Q: What does DD-PBE0 on HSE06 geometries give for the calcium-manganese pair (Ca_{Ga}–Mn_{Ga}) in GaN (charge 0, spin 3/2, about Cs symmetry, nucleus: N with 1 Mn at 1.77 Å, 2 Ga at 1.97 Å and 1 Ca at 2.29 Å, 1.77 Å from the atom with the most spin)?
A: The ¹⁴N isotropic hyperfine coupling constant is -3.88 MHz, the dipolar hyperfine coupling T of ¹⁴N (A∥ = A_iso + 2T) is -1.47 MHz, the quadrupolar coupling constant CQ for nitrogen-14 is 1.58 MHz and the Voronoi atomic spin population ρ is -0.065 electrons.

Q: What does r²SCAN on HSE06 geometries give for Ca on Al's site next to Ga on Al's site in wurtzite AlN in P63mc (charge 0, spin 1/2, about C1 symmetry, nucleus: N with 2 Al at 1.90 to 1.93 Å, 1 Ga at 1.95 Å and 1 Ca at 2.22 Å, with the most spin) (remark: in a test radical the isotropic part was over 25% off the all-electron value)?
A: The ¹⁴N isotropic hyperfine coupling constant is 44.1 MHz and the dipolar hyperfine coupling T of ¹⁴N (A∥ = A_iso + 2T) is 33.7 MHz.